DFT results

formula & case & method & remark & result \\
\hline
otherwise H-passivated Si(110) surface & reaction Ge2H6(g) → GeH3* + GeH3* (dissociative adsorption) at two bonded surface atoms (bare Si and bare Si), cell cross-section 1.25 nm² parallel to the surface & transition-state theory on HSE06-D3(BJ)//r2SCAN+rVV10 with a ωB97M-V cluster correction & r2SCAN+rVV10 missed its lab check on barriers & log10 of the rate of crossing the barrier in s⁻¹ (from the gas at 1 Torr, per free site, 400 °C) 1.2; log10 of the rate of crossing the barrier in s⁻¹ (from the gas at 1 Torr, per free site, 600 °C) 1.4; log10 of the rate of crossing the barrier in s⁻¹ (from the gas at 1 Torr, per free site, 800 °C) 1.5; log10 of the rate of crossing the barrier in s⁻¹ (from the gas at 1 Torr, per free site, 1000 °C) 1.6; log10 of the rate constant of crossing the barrier in s⁻¹ (from the adsorbed state, 400 °C) 8.4; log10 of the rate constant of crossing the barrier in s⁻¹ (from the adsorbed state, 600 °C) 9.4 \\
α-cristobalite SiO$_{2}$(101) with 4.9 single Si-OH groups per nm² & reaction O-W(NtBu)2(NMe2)* + H2O → O-W(NtBu)2(OH)* + HNMe2 (co-reactant's ligand exchange; following O-H* + W(NtBu)2(NMe2)2 → O-W(NtBu)2(NMe2)* + HNMe2; the grafted W is bonded to one O of the surface), cell cross-section 1.63 nm² parallel to the surface & transition-state theory on RPBE//r2SCAN+rVV10 & r2SCAN+rVV10 missed its lab check on barriers; the products lie above the transition state & log10 of the rate of crossing the barrier in s⁻¹ (from the gas at 1 Torr, per free site, 100 °C) -6.8; log10 of the rate of crossing the barrier in s⁻¹ (from the gas at 1 Torr, per free site, 200 °C) -5.1; log10 of the rate of crossing the barrier in s⁻¹ (from the gas at 1 Torr, per free site, 300 °C) -4.1; log10 of the rate of crossing the barrier in s⁻¹ (from the gas at 1 Torr, per free site, 400 °C) -3.3; log10 of the rate constant of crossing the barrier in s⁻¹ (from the adsorbed state, 100 °C) 1.0; log10 of the rate constant of crossing the barrier in s⁻¹ (from the adsorbed state, 200 °C) 3.3 \\